Computed values

1. Ga$_2$S$_2$Se (Cc, No. 9), (001) biaxial strain, ε = -3%: HSE06 (remark: doubtful: two programs disagree under PBEsol) ⟨d$_{NN}$⟩ 2.268 Å, shortest Ga–neighbor distance in the first coordination shell 2.199 Å
2. Ta$_2$V$_4$C$_3$N$_3$ (P3m1, No. 156), constrained to the Ta$_2$Nb$_4$C$_3$N$_3$ lattice: r2SCAN ⟨d$_{NN}$⟩ 2.193 Å, average V-site bond length (6 nearest neighbors) 2.203 Å
3. KAgZnS$_2$ (P2/c, No. 13), constrained to the KAgCdS$_2$ lattice: r2SCAN ⟨d$_{NN}$⟩ 2.545 Å, average Zn-site bond length (4 nearest neighbors) 2.449 Å
4. Cu$_2$SiO$_4$ (I-42d, No. 122), +1.6% biaxial strain parallel to (001), zero out-of-plane strain: r2SCAN ⟨d$_{NN}$⟩ 1.730 Å, shortest Si–neighbor distance in the first coordination shell 1.640 Å, maximum first-shell bond length around silicon 1.640 Å